Calculated properties

* bare MgO(100), surface Mg atom (bonded to 5 O, and to N of the adsorbate; 0.1 Å above the adsorbate-free surface's top heavy atom; one of 2 alike) beside intact adsorbed N2H4, coverage 0.71 per nm²: r2SCAN+rVV10 shortest Mg–O bond length 2.10 angstrom, d_max(Mg–O) 2.17 angstrom, Mg–N bond length to the adsorbate 2.37 angstrom